Calculated properties

crystal & space group & case & method & remark & result \\
\hline
cubic MgO & Fm-3m & Ga at the Mg position neighboring N at the O position (GaMg–NO), charge 0, atom: Mg with 1 N at 2.09 Å and 5 O at 2.10 to 2.14 Å, 2.1 Å from the defect & HSE06 ΔSCF on r2SCAN geometries & such values missed their lab check, which had only other elements; the frozen core may make Mg's shifts 10 to 20% too large & Mg 2p core-level shift relative to the perfect crystal -0.44 eV \\
F-43m AlSb containing 2.7×10²⁰ cm⁻³ of Zn_Al defects (1.56% of Al sites) & - & periodically repeated neutral impurities, r2SCAN+rVV10 lattice of the pure host & r2SCAN & not checked against measurements & mean linear strain ε_lin if the fixed-cell constraint were released -0.030 %; Δa/a per unit doping concentration -1.11 Å³; calculated band gap change due to dopant-induced lattice strain alone -0.001 eV \\
zinc-blende GaP & - & O at the P position neighboring Si at the Ga position (OP–SiGa), charge -1, spin 1/2, about C1 symmetry, nucleus: P with 4 Ga at 2.35 to 2.57 Å, 2.57 Å from the atom with the most spin & HSE06 & this charge is never the stable one; the isotropic part lacks core polarization & isotropic ³¹P hyperfine coupling constant 254 MHz; axial hyperfine parameter b of phosphorus-31 (with A∥ = a + 2b) 6.60 MHz \\
amorphous Si3N4 surface with 4.3 F/nm² and 4.3 NH/nm² & - & etch step (*N)2(*NH)SiF + HF(g) + NH3(g) → (*N)2SiF2···*NH2 + NH3(g) (HF adding across the Si-N back bond (to *NH), with NH3 as the proton's relay), reacting Si (pre-reaction bonds Si–F 1.59, Si–N 1.69/1.80/1.84 Å), 1.16 nm² slab cell & r2SCAN+rVV10 & not checked against measurements; its edge-sharing tetrahedra may be unusually reactive; one patch of a glass that a learned potential made; one site of one small amorphous model; other bonds change too; the surface is metastable, as it has a lower form & ΔE_rxn with reactants and products at infinite separation -2.92 eV; reaction energy before product desorption (relative to isolated reactants) -3.64 eV; E_des of the gaseous product 0.72 eV \\
m-ZrO2 & - & Cl at the O position neighboring Ga at the Zr position (ClO–GaZr), charge -1, spin 1/2, on the O site with 3 Zr at a mean 2.09 Å, about C1 symmetry, nucleus: Zr with 7 O at 2.05 to 2.30 Å, 3.29 Å from the atom with the most spin & r2SCAN on HSE06 geometries & hardly checked against measurements for such a metal; this charge is never the stable one; the orbital term is left out, and may be large; the isotropic part lacks core polarization; in a test radical the isotropic part was over 25% off the all-electron value & ⁹¹Zr dipolar hyperfine term T (A∥ = a_iso + 2T) -1.10 MHz \\
non-crystalline Ga-Zn oxide of metal composition Ga:Zn = 5:1 & - & Ga atom (bonded to 5 O; to 6 O without the defect; 1.98 Å from the defect) at an O vacancy (charge +2; the missing O was bonded to 3 Ga; nearest metals Ga at 2.0 Å, Ga at 2.1 Å, Ga at 2.7 Å, Ga at 2.9 Å and Ga at 3.3 Å) & HSE06 on r2SCAN geometries & such values missed their lab check; a learned potential made the glass; includes a lasting rearrangement of the glass & ⁷¹Ga quadrupolar coupling constant C_Q -18.1 MHz \\
cubic Ir & Fm-3m & germanium atoms randomly occupying iridium lattice sites, defect-to-lattice-site ratio 2.9:100, frozen ions, orientationally averaged & PBEsol + Kubo-Greenwood & - & ρ_0 12.4 micro-ohm cm; concentration-normalised residual resistivity of the defects 4.3 μΩ cm per % of sites \\
the reaction Ru(CO)5* → Ru(CO)4* + CO* on Ru(0001) precovered with 3.8 CO per nm² & - & 1.59 nm² cell & RPBE//rev-vdW-DF2 & a ligand is bound by another atom than usual; it may split as it lands; the saddle is mainly another motion than the bond's breaking; the top lies below the separated reactants or products & activation energy from the adsorbed reactant -0.30 eV \\
non-crystalline In-Ga oxide of metal composition In:Ga = 1:1 & - & In atom (bonded to 7 O at 2.08 to 2.38 Å), pristine, quenched model 8 & HSE06 on r2SCAN geometries & such values missed their lab check, which had only other elements; a learned potential made the glass & ¹¹⁵In nuclear quadrupole coupling constant (C_Q) -168 MHz \\
non-crystalline Ga-Zn oxide of metal composition Ga:Zn = 1:2 & - & Ga atom (bonded to 4 O; 3.52 Å from the defect) at an O vacancy (charge 0; the missing O was bonded to 1 Ga and 3 Zn; nearest metals Zn at 1.7 Å, Zn at 1.8 Å, Zn at 1.9 Å, Ga at 3.0 Å and Zn at 3.2 Å) & r2SCAN & such values missed their lab check; a learned potential made the glass; includes a lasting rearrangement of the glass & ⁷¹Ga quadrupolar coupling constant C_Q 10.8 MHz; electric field gradient asymmetry parameter 0.40 \\
amorphous mixed oxide of indium, gallium and zinc in the atomic proportions 1:3:6 & - & Zn atom (bonded to 4 O; 3.59 Å from the defect) at an O vacancy holding one H (charge -1; as H on metal; the missing O was bonded to 2 Ga and 2 Zn; nearest metals Zn at 1.8 Å, Zn at 2.2 Å, Ga at 2.7 Å, Ga at 3.1 Å and Ga at 3.4 Å) & r2SCAN & not checked against measurements; a learned potential made the glass; it may ionize in a larger cell; metals trap two of the electrons, and in HSE06 such forms are almost never as stable as charge +1; without the cell's charged background, about 0.2 eV higher per unit of positive charge; with the core hole its sign may differ & initial-state Zn 1s core-level binding energy shift relative to the Zn average in the defect-free film -0.20 eV; Zn 1s binding energy shift in the initial-state approximation, relative to the same atom without the defect -0.16 eV \\
GaN(10-10), with one NH2 on each top Ga and one H on each top N, after adsorbing 4.1 HF per nm² & - & removal of one surface atom as GaF3(g), 0.99 nm² cell & r2SCAN+rVV10 & not checked against measurements; an upper bound & energy required for removal at the least strongly held site found, any ligands being taken from the surface 5.69 eV \\
amorphous AlOF & - & ligand transfer F* + SiHCl(CH3)2 → H* + SiFCl(CH3)2, which hands H to a top Al atom (originally bonded to 4 F and 2 O), 1.39 nm² cell & r2SCAN+rVV10 & this method missed its lab check on barriers; a lower path may exist; includes a rearrangement after desorption; one site of one small amorphous model; the barrier may be largely the molecule's release from another site; the starting site has a lower form & maximum energy climb along the path through desorption, from any state to a later one 1.80 eV \\
amorphous InGaZnO4 (cooled at 3 K/ps) & - & O atom (bonded to 1 In, 2 Ga and 1 Zn; 2.59 Å from the defect) at an O vacancy holding one H (charge -1; as H on metal; the missing O was bonded to 2 Ga and 2 Zn; nearest metals Ga at 1.6 Å, Zn at 1.7 Å, Zn at 2.0 Å, Ga at 2.5 Å and Zn at 3.4 Å) & LAK on r2SCAN geometries & such values missed their lab check; a learned potential made the glass; it may ionize in a larger cell; metals trap two of the electrons, and in HSE06 such forms are almost never as stable as charge +1 & C_Q (e²qQ/h) of ¹⁷O -3.98 MHz \\
amorphous Ga-Zn oxide (Ga:Zn = 2:1) & - & O atom (bonded to 2 Ga and 1 Zn; 3.55 Å from the defect) at interstitial H (charge -1; as a hydroxyl; nearest metals Ga at 2.4 Å, Ga at 2.6 Å, Ga at 2.9 Å, Zn at 3.0 Å and Ga at 3.1 Å) & LAK on r2SCAN geometries & such values missed their lab check; a learned potential made the glass; metals trap two of the electrons & C_Q (e²qQ/h) of ¹⁷O 6.03 MHz \\
(111) face of bare platinum & - & ordered monolayer of the carboxylic acid C13H23F3O2 (R-COOH → RCOO* + ½ H2, R = 12,12,12-trifluorododecyl) & rev-vdW-DF2 & not checked against measurements; a small difference, which magnifies errors & reaction energy ΔE_r per molecule inserted into the monolayer (from 3.75 to 4.28 molecules/nm², negative if downhill) -1.0 eV; reaction energy ΔE_r per molecule inserted into the monolayer (from 4.28 to 5.00 molecules/nm², negative if downhill) -0.8 eV \\
amorphous mixed oxide of indium, gallium and zinc in the atomic proportions 1:2:1 & - & O atom (bonded to 1 In and 2 Ga; 2.49 Å from the defect) at an O vacancy with one H 3.9 Å away (charge -1; as H on metal; the missing O was bonded to 1 In, 2 Ga and 1 Zn; the metals nearest to the vacant site are Ga at 1.8 Å, In at 2.0 Å, In at 2.2 Å, Zn at 2.5 Å and In at 3.2 Å) & LAK on r2SCAN geometries & such values missed their lab check; a learned potential made the glass; the structure isn't a minimum in HSE06; metals trap two of the electrons, and in HSE06 such forms are almost never as stable as charge +1 & C_Q (e²qQ/h) of ¹⁷O 4.76 MHz \\
non-crystalline GeSe & - & reaction Ge-Se + H2 → Ge-H + H-Se of one molecule with one Ge-Se bond, for one 2.4 Å Ge–Se bond selected for low product energy, attacked Ge coordinated by 4 Se, leaving Se by 2 Ge, Ge–Se–Ge angle 94° & transition-state theory on r2SCAN+rVV10 & not checked against measurements; a learned potential made the glass; no tunnelling or back reaction & log₁₀ A (pre-exponential factor A in s⁻¹, with zero-point correction, 900 °C) 11.8 \\
amorphous mixed oxide of indium, gallium and zinc in the atomic proportions 3:1:1 & - & O atom (neighbours Ga at 1.88 Å (which has 4 O), Ga at 2.09 Å (5 O), In at 2.15 Å (5 O)), pristine, quenched model 6, 1 eV broadening, energies calibrated against the measured ZnO peak & LAK with a full core hole on r2SCAN geometries & such values missed their lab check; a learned potential made the glass & rising-edge energy at 0.25 Mb in the O K-edge absorption spectrum 531.53 eV; centre of gravity of the oxygen K-edge X-ray absorption spectrum over 528–548 eV 538.36 eV; O K-edge XANES peak energy (peak 1 of 3) 533.8 eV; absorption peak position E_peak at the O K edge (peak 2 of 3) 538.4 eV; O K-edge absorption peak energy (3rd of 3 peaks) 546.4 eV \\
amorphous HfO2 with 6.7 OH per nm² & - & C atom (in C9H21O3Ti; bonded to 3 H and C; one of 6 alike) of the adsorbed product of the step O-H* + Ti(OiPr)4 → O-Ti(OiPr)3* + iPrOH, coverage 0.84 per nm² & r2SCAN ΔSCF on r2SCAN+rVV10 geometries & its lab check passed, but had no case like this; one small patch, and a learned potential made the glass; the product may have lower forms & BE(C 1s) relative to E_vac of the surface prior to adsorption (single-line experimental calibration) 289.44 eV \\
clean rutile SnO2(110) surface & - & surface O atom (bonded to 2 Sn, and to Si of the adsorbate; level with the adsorbate-free surface's top heavy atom) beside reacted SiMe3Cl (split into C3H9Si (on O) and Cl (on Sn)), at a coverage of 0.78/nm² & HSE06 ΔSCF on r2SCAN+rVV10 geometries & its lab check passed, but had no case like this; other products may be lower & BE(O 1s) relative to E_vac of the surface prior to adsorption (single-line experimental calibration) 537.49 eV; ΔE_B(O 1s) relative to the substrate line 0.48 eV \\
ligand dissociation on Si/Ti-terminated Ti5Si3(0001) (*Ti(cyclo[CCHCHCHCHCH])(C6H6) → *Ti(C6H6) + *cyclo[CCHCHCHCHCH]) & - & - & RPBE//rev-vdW-DF2 & the program warned about an electronic state; a much lower path may exist & activation energy from the adsorbed reactant 1.00 eV \\
Sb atom occupying an Ru site in amorphous Ru46W28N26 & - & mean of the per-site values & r2SCAN & not checked against measurements; a learned potential made the glass; some hops end in hardly any well; only 1 site gave a value; sites were chosen for an easy hop of the host's atom & E_m (hop into adjacent Ru vacancy) 0.16 eV; E_a(vacancy hop) − E_a(Ru self-hop), from barrier difference minus vacancy binding -1.49 eV \\
near-interface V_O in a HfO2/SiO2/Si(110) heterostructure & - & 0.1 Å into the amorphous HfO2 from interface 2, the first interface of SiO2 with HfO2, at a site bonded to 2 Hf + 1 Si & r2SCAN & one site in one model; a nearby site is lower; a lower state of another sort isn't counted; a lower structure may be missing; the same calculation in HSE06 missed its lab check & disproportionation energy U_eff for 2 D^q → D^(q+1) + D^(q−1), q = +1 0.53 eV \\